We ran r2SCAN meta-GGA on Zr$_3$GeP (Cmcm) and found that its abs. cross section per particle volume (small sphere in water, 400–700 nm) is 15 μm²/μm³ and its abs. cross section per particle volume (small sphere in water, 700–1350 nm) is 5.2 μm²/μm³.
When SnLaOS$_2$ (P4/nmm) is calculated with r2SCAN meta-GGA, the abs. cross section per particle volume (small sphere in water, 400–700 nm) is 11 μm²/μm³ and the abs. cross section per particle volume (small sphere in water, 700–1350 nm) is 13 μm²/μm³.
When Cu$_{12}$GeSi$_3$ (P4/mmm) is calculated with r2SCAN meta-GGA, the abs. cross section per particle volume (small sphere in water, 400–700 nm) is 27 μm²/μm³ and the abs. cross section per particle volume (small sphere in water, 700–1350 nm) is 2.5 μm²/μm³.
When Rh$_5$GaS$_8$ (F$\bar{4}$3m) is calculated with r2SCAN meta-GGA, the abs. cross section per particle volume (small sphere in water, 400–700 nm) is 14 μm²/μm³ and the abs. cross section per particle volume (small sphere in water, 700–1350 nm) is 3.5 μm²/μm³.
When Zn$_{11}$Ba$_3$ (Immm) is calculated with r2SCAN meta-GGA, the abs. cross section per particle volume (small sphere in water, 400–700 nm) is 17 μm²/μm³ and the abs. cross section per particle volume (small sphere in water, 700–1350 nm) is 6.2 μm²/μm³.
We ran r2SCAN meta-GGA on In$_4$Mg$_6$Ba (P$\bar{6}$m2) and found that its abs. cross section per particle volume (small sphere in water, 400–700 nm) is 10 μm²/μm³ and its abs. cross section per particle volume (small sphere in water, 700–1350 nm) is 3.7 μm²/μm³.
We ran r2SCAN meta-GGA on PdNi$_2$Sb (Pmmn) and found that its abs. cross section per particle volume (small sphere in water, 400–700 nm) is 19 μm²/μm³ and its abs. cross section per particle volume (small sphere in water, 700–1350 nm) is 7.3 μm²/μm³.
When Nb$_8$K$_3$O$_{21}$ (P6$_3$/mcm) is calculated with r2SCAN meta-GGA, the abs. cross section per particle volume (small sphere in water, 400–700 nm) is 0.65 μm²/μm³ and the abs. cross section per particle volume (small sphere in water, 700–1350 nm) is 2.1 μm²/μm³.
We ran r2SCAN meta-GGA on Au$_2$PtLa$_5$ (Pbam) and found that its abs. cross section per particle volume (small sphere in water, 400–700 nm) is 30 μm²/μm³ and its abs. cross section per particle volume (small sphere in water, 700–1350 nm) is 4.4 μm²/μm³.
When Cu5Al2Si (Pbam) is calculated with r2SCAN meta-GGA, the abs. cross section per particle volume (small sphere in water, 400–700 nm) is 14 μm²/μm³ and the abs. cross section per particle volume (small sphere in water, 700–1350 nm) is 3.3 μm²/μm³.
When Li2As (P-62c) is calculated with r2SCAN meta-GGA, the abs. cross section per particle volume (small sphere in water, 400–700 nm) is 4.6 μm²/μm³ and the abs. cross section per particle volume (small sphere in water, 700–1350 nm) is 5.3 μm²/μm³.
We ran r2SCAN meta-GGA on Sc2RuSi2 (P4/mbm) and found that its abs. cross section per particle volume (small sphere in water, 400–700 nm) is 14 μm²/μm³ and its abs. cross section per particle volume (small sphere in water, 700–1350 nm) is 6.5 μm²/μm³.
When SrCaCuSe3 (Cmcm) is calculated with r2SCAN+rVV10, the abs. cross section per particle volume (small sphere in water, 400–700 nm) is 3.2 μm²/μm³ and the abs. cross section per particle volume (small sphere in water, 700–1350 nm) is 19 μm²/μm³.
We ran r2SCAN meta-GGA on Zn$_{11}$La (I4$_1$/amd) and found that its abs. cross section per particle volume (small sphere in water, 400–700 nm) is 8.8 μm²/μm³ and its abs. cross section per particle volume (small sphere in water, 700–1350 nm) is 2.8 μm²/μm³.
When Ga$_4$PtPdSr$_2$ (Amm2) is calculated with r2SCAN meta-GGA, the abs. cross section per particle volume (small sphere in water, 400–700 nm) is 26 μm²/μm³ and the abs. cross section per particle volume (small sphere in water, 700–1350 nm) is 5.5 μm²/μm³.
When ZnFe$_2$Ta (Fm$\bar{3}$m) is calculated with r2SCAN meta-GGA, the abs. cross section per particle volume (small sphere in water, 400–700 nm) is 12 μm²/μm³ and the abs. cross section per particle volume (small sphere in water, 700–1350 nm) is 4.8 μm²/μm³.